Calculations on Am1 Ba1 Cu3 O7 Sr1 (No. 25) with HSE yield a calculated Eg of 0.00 eV.
With r²SCAN, we obtain for Ag1 Se8 Ti4 (No. 166) a calculated Eg of 0.00 eV.
With HSE, we obtain for Hf6 N2 O1 (No. 162) a calculated Eg of 0.00 eV.
Calculations on Al1 B14 Li1 (No. 74) with HSE yield a calculated Eg of 1.91 eV. In experiments on it, the band gap is 1.82 eV (orthorhombic, single crystal, 300 K, indirect, optical absorption).